Relaxed structures from a DFT study of these cases:
- Ti on Si's site with added H near the interface of Si4O5N2 on Si(001)
- Ti on Si's site near the interface of Si4O5N2 on Si(001)

They can include metastable forms and reference structures, such as a clean host or a free molecule. Learned potentials proposed many of the starting structures, and made any amorphous part.

A periodic cell (H7N22O54Si153Ti, charge -1, net moment 2 μB), relaxed in HSE06:
237
Lattice="11.5491 0 0 0 11.5491 0 -0.5436 -0.5228 28.8671" pbc="T T T"
O 10.914 7.285 0.161
O 0.389 11.349 0.31
O 3.296 11.314 0.323
Si 10.297 11.415 0.513
Si 9.3 3.83 0.57
O 5.141 6.03 0.599
Si 4.935 11.246 0.624
Si 2.197 3.565 0.659
Si 4.567 7.539 0.666
Si 5.185 3.289 0.831
Si 9.472 7.446 1.001
Si 2.269 7.587 1.031
Si 1.842 11.349 1.122
Si 9.562 1.784 1.818
O 5.552 8.076 1.844
Si 5.463 5.242 2.041
Si 1.795 5.524 2.031
Si 9.552 9.576 1.966
Si 5.475 1.454 2.126
Si 1.842 1.826 2.227
Si 9.376 5.511 2.221
Si 5.526 9.665 2.292
Si 1.813 9.426 2.385
Si 7.574 1.714 3.25
Si 11.358 1.855 3.405
Si 7.385 5.604 3.408
Si 11.401 5.558 3.422
Si 7.611 9.652 3.388
Si 3.645 5.561 3.511
Si 11.335 9.455 3.519
Si 3.695 1.72 3.629
Si 3.683 9.567 3.744
Si 7.481 3.642 4.71
Si 7.491 7.608 4.696
Si 7.575 -0.064 4.812
Si 11.379 3.699 4.843
Si 11.35 7.495 4.808
Si 11.36 11.451 4.78
Si 3.695 3.682 4.909
Si 3.692 7.513 4.875
Si 3.636 11.449 5.055
Si 9.403 3.694 6.114
Si 9.399 7.531 6.123
Si 9.47 -0.099 6.18
Si 1.74 3.679 6.226
Si 5.64 3.668 6.204
Si 1.728 7.532 6.183
Si 5.636 7.554 6.18
Si 5.654 11.428 6.22
Si 1.66 -0.112 6.254
Si 9.443 1.814 7.539
Si 5.643 5.62 7.539
Si 9.406 5.605 7.491
Si 1.7 9.473 7.529
Si 5.612 9.481 7.546
Si 9.434 9.483 7.489
Si 1.714 1.786 7.61
Si 5.62 1.772 7.589
Si 1.737 5.621 7.566
Si 3.672 1.756 8.917
Si 7.54 1.775 8.924
Si 11.339 1.796 8.934
Si 3.692 5.632 8.902
Si 7.543 5.614 8.914
Si 11.324 5.61 8.88
Si 3.642 9.497 8.863
Si 7.537 9.494 8.896
Si 11.34 9.488 8.885
Si 3.652 7.591 10.237
Si 7.544 7.561 10.23
Si 11.332 7.558 10.208
Si 3.65 -0.164 10.274
Si 7.523 -0.14 10.291
Si 11.349 -0.14 10.273
Si -0.183 3.703 10.286
Si 3.678 3.684 10.258
Si 7.513 3.69 10.271
Si 5.613 7.674 11.546
Si 1.723 -0.16 11.638
Si 5.577 -0.146 11.628
Si 9.431 3.646 11.613
Si 1.766 3.667 11.638
Si 5.588 3.702 11.636
Si 1.685 7.553 11.569
Si 9.452 7.606 11.614
Si 9.446 -0.169 11.668
Si 9.471 5.617 12.84
Si 5.536 5.738 12.83
Si 1.73 5.623 12.938
Si 1.73 9.447 12.942
Si 9.439 1.748 13.037
Si 1.748 1.75 13.047
Si 5.548 1.765 13.007
Si 5.657 9.524 13.016
Si 9.438 9.485 13.087
Si 7.503 5.775 14.046
Si -0.221 5.434 14.251
Si 3.676 5.783 14.281
Si -0.189 1.685 14.421
Si 7.477 1.71 14.36
Si 3.667 1.864 14.445
Si -0.142 9.409 14.358
Si 7.535 9.632 14.487
Ti 3.677 9.348 14.569
Si 7.335 3.839 15.272
Si -0.123 7.362 15.527
Si 7.511 7.555 15.582
Si 3.585 3.889 15.706
Si -0.162 -0.258 15.8
Si 3.743 -0.009 15.843
Si -0.283 3.585 15.817
Si 7.602 -0.014 16.05
Si 3.713 7.295 16.16
H 3.634 8.881 16.346
Si 9.06 3.854 16.754
Si 5.635 4.408 16.78
Si 9.474 7.074 16.764
Si 1.748 0.264 17.024
Si 5.838 6.727 16.999
Si 1.596 6.779 17.02
H 1.528 1.746 17.066
Si 1.656 4.327 17.073
Si 5.548 0.015 17.32
N 9.297 5.421 17.422
Si 9.686 -0.042 17.454
O 8.304 2.766 17.803
O 5.356 10.15 18.215
O 6.026 3.93 18.338
O 1.319 7.805 18.284
N 9.747 7.635 18.405
O 9.468 10.236 18.448
O 10.249 1.103 18.533
N 5.678 1.345 18.495
O 6.341 6.918 18.546
Si 6.907 2.601 18.636
O 1.984 3.679 18.556
Si 9.708 6.015 18.95
Si 1.847 -0.037 19.354
Si 9.388 8.945 19.409
O 11.144 5.475 19.477
O 3.41 8.68 19.545
Si 4.425 9.956 19.546
N 3.558 -0.092 19.645
Si 1.807 8.378 19.704
Si 4.547 1.324 19.821
Si 7.173 7.062 19.919
Si 10.868 1.314 20.033
N 1.043 1.49 19.978
Si 1.922 3.034 20.042
N 7.81 8.674 20.028
O 7.407 2.344 20.149
N 1.196 9.998 20.057
N 8.514 5.93 20.15
N 3.481 2.527 20.596
O 1.377 7.113 20.723
O 10.386 9.027 20.743
O 7.545 -0.295 20.841
Si 0.46 5.717 20.83
O 5.407 9.7 20.807
O 10.607 -0.011 20.913
O 10.144 2.483 20.903
O 1.332 4.306 20.975
H 6.176 6.849 20.971
Si 7.007 9.746 21.073
Si -0.095 10.195 21.172
Si 7.041 1.196 21.256
N 5.364 1.17 21.379
Si 9.035 5.644 21.749
N 10.764 5.876 22.047
H 2.898 0.524 22.11
Si 3.872 1.617 22.09
O 8.652 4.153 22.241
Si 9.257 2.661 22.268
O 7.994 1.657 22.478
O 8.106 6.682 22.581
O 7.299 9.258 22.607
O 0.538 10.368 22.672
Si 7.223 7.807 23.319
O 5.638 7.414 23.376
O 10.177 2.429 23.569
O 3.939 2.055 23.663
H 1.283 4.763 23.726
Si 10.963 6.164 23.732
O 10.796 7.745 24.09
Si 1.007 10.885 24.159
H 7.084 4.376 24.348
N 0.859 5.46 24.321
O 3.229 8.075 24.346
O 2.508 -0.06 24.376
O 9.649 5.539 24.469
O 0.05 0.54 24.636
Si 4.711 7.504 24.697
Si 3.578 1.042 24.921
Si 10.487 1.657 24.947
N 7.824 7.75 24.924
N 0.883 9.478 25.124
N 7.116 4.952 25.176
Si 8.384 6.093 25.318
O 4.907 0.263 25.424
O 4.612 6.023 25.385
Si 10.911 8.754 25.358
Si 2.198 8.491 25.546
O 9.788 9.905 25.462
O 9.211 0.911 25.611
N 5.373 8.616 25.828
O 11.002 2.77 25.987
Si 1.348 5.543 25.971
Si 7.053 8.831 26.04
N 7.267 10.552 26.033
O 3.041 1.952 26.145
Si 5.744 5.142 26.177
O 1.812 7.069 26.223
Si 8.897 11.012 26.259
O 2.478 4.467 26.394
Si 5.92 -0.086 26.657
O 10.899 7.911 26.731
O 2.957 9.369 26.655
N 5.101 3.675 26.801
N 8.875 6.169 26.94
Si 3.406 3.291 27.019
N 0.001 5.249 27.007
Si 4.449 9.096 27.18
O 6.466 1.293 27.306
Si -0.4 3.61 27.351
O 6.306 6.027 27.426
Si 10.463 6.509 27.427
O 7.448 8.381 27.553
O 9.216 11.012 27.85
Si 6.07 2.748 27.937
Si 7.634 6.799 27.947
N 5.09 10.533 27.883
O 0.715 2.841 28.214
O 4.367 7.891 28.233
O 9.879 3.588 28.313
O 7.428 3.42 28.49
H 1.211 7.297 28.54
N 3.187 2.997 28.73
